First-principles data

At the AM05 level, PtRhTiMg [P-42m] (remark: doubtful: it includes the strain energy of another functional's geometry) shows an E_form of -0.74 eV per atom.
According to SevenNet-l3i5 (machine-learned potential), a two-dimensional structure of Nb2PtS4Se2 [C2/m] (1L) (remark: doubtful: it includes the strain energy of another functional's geometry) has an E_form of -0.77 eV per atom.
According to GGA-PBEsol, SiCO4 [P1] (remark: doubtful) has a mh* (harmonic average over directions) of 3.986 m_e.
According to r²SCAN, a Ni2PdCo2(10-11) slab [R-3m] (6.6 Å slab) has a γ_surf of 2.18 J/m².
At the vdW-DF-C09 level, CaSrSi [F-43m] (remark: doubtful: it includes the strain energy of another functional's geometry) shows an E_form of -0.46 eV per atom.
At the SevenNet-l3i5 (machine-learned potential) level, Ti4RhCo [P4/mmm] shows a K0 of 158 GPa.
According to GGA-PBEsol, a Li(Au) center (7-fold site) in Sn2Au3Sb2 [C2/m] (substituted fraction x = 1/12) has an energy of substitution of -0.16 eV.
According to r2SCAN+rVV10+SOC, a neutral Mg(Zr) center in Zr3MgN [Pm-3m] (35-atom supercell, elemental reference states) (remark: doubtful: it includes the strain energy of another functional's geometry) has an energy of formation of 1.01 eV.